clean (0001) surface of titanium, O atom (in C2H5O; bonded to C, and to 3 Ti of the surface) of reacted EtOH (split into C2H5O (on Ti) and H (on Ti)), 0.84 nm⁻² coverage
functional: RPBE ΔSCF on r2SCAN+rVV10 geometries
remark: its lab check passed, but had no case like this; other products may be lower
O 1s core-level binding energy relative to EF (calibrated against one experimental peak): 532.29 eV